Simulation summary

Formula  Space group  System  Method  Remark  Result
CuMnCl3  R-3  temperature: 300  HSE06+D3  without scattering by spins  maximum directional lattice thermal conductivity κ_lat at T = 300 K (BTE with HSE06 force constants) 2.27 W/(m·K); direction-averaged LTC in the isotopically pure limit at 300 K (phonon BTE at the HSE06 level) 1.83 W/(m·K); a-axis lattice thermal conductivity at 300 K (BTE, HSE06) 2.27 W/(m·K); phononic thermal conductivity κph parallel to the crystallographic b axis at 300 K from the BTE at the HSE06 level 2.27 W/(m·K); lattice part of the thermal conductivity parallel to c at 300 K (Boltzmann transport theory, HSE06 hybrid DFT) 0.93 W/(m·K)
Ag2Cd  C2/c  -  r²SCAN  -  net magnetic moment μ 0.00 Bohr magnetons per atom
CaCuAs2  Pnma  -  r²SCAN  -  E_f -0.68 eV/atom
corundum-type Tl2O3  -  -  Boltzmann equation in r²SCAN  without scattering by electrons  ratio of maximum to minimum directional lattice thermal conductivity at 300 K from the Boltzmann transport equation with the r2SCAN functional 1.16; smallest eigenvalue of the κL tensor at 300 K (r2SCAN-BTE) 6.08 W/(m·K); isotropic average of the lattice thermal conductivity at 300 K at the r2SCAN level 6.71 W/(m·K)
Y4RuIn3  P4/mmm  -  r²SCAN  -  E_f -0.58 eV/atom
As3Se2 (01-15) surface  R-3m  -  r²SCAN+rVV10  perhaps lowered by a distortion  γ_surf 0.23 J/m²
CdAsP (0 1 0) surface  Pna21  -  r²SCAN  may be polar  γ_surf 0.64 J/m²
Cs2HfCl4F2  C2/m  -  r²SCAN+rVV10  -  bulk modulus 13 GPa